Task: estimate the rev-vdW-DF2 result for a 2D sheet of AgSCO3F3 (R-3) (2 layers).
Answer: CBM effective mass 0.82 m_0

Q: What does SCAN+rVV10 give for a sheet of HfZrS2Te2?
A: The workfunction is 5.10 eV.

Task: estimate the MVS result for La2HfO5 (Cmcm).
Answer: computed largest spacing between adjacent energy levels near the Fermi level 4.369 eV and computed highest occupied to lowest unoccupied eigenvalue gap 4.369 eV

Task: estimate the PBEsol+SOC result for cerium sulfide iodide (CeSI) (Pbca).
Answer: magnetic moment per atom 0.30 Bohr magnetons per atom

Q: What does r²SCAN give for a neutral Ti-on-Zr antisite (site 1 of 2) in Zr3Ti3Au2 (Pmm2) (32-atom cell)?
A: The average outward relaxation of the first-neighbor shell around the defect is -0.036 Å and the largest displacement of a host atom is 0.076 Å.

Task: estimate the r2SCAN+D3(BJ)-ATM result for a (10-10) slab of YZn2Ga (P63/mmc) (11.1 Å film).
Answer: E_surf 1.57 J/m^2

Task: estimate the PET-OMat-S (machine-learned potential) result for PtPd2In (P4/mmm).
Answer: elastic stiffness constant C44 68.03 GPa and Poisson's ratio from the Hill-averaged bulk and shear moduli 0.373

Task: estimate the GGA-PBEsol result for a (11-20) slab of Fe3Ni5 (R3m) (4.9 Å film).
Answer: workfunction 4.44 eV

Q: What does r²SCAN give for a neutral Ru-on-Co antisite in CrRu2Co (P4/mmm) (32-atom cell) (remark: doubtful)?
A: The average outward relaxation of the first-neighbor shell around the defect is 0.024 Å and the largest displacement of a host atom is 0.040 Å.

Q: What does r²SCAN give for a (10-11) slab of RaAs2O6 (P-31m) (7.0 Å film)?
A: The E_surf is 0.40 J/m^2.

Q: What does HSE give for a substitutional Br impurity at the Se site in a sheet of SnZnSSe (11.1% Br) (remark: doubtful)?
A: The electron affinity (EA) is 4.08 eV.

Task: estimate the DFT-LDA result for Nb4Sn3 (I4/mmm).
Answer: DOS within ~0.2 eV of E_F 0.657 states/eV per atom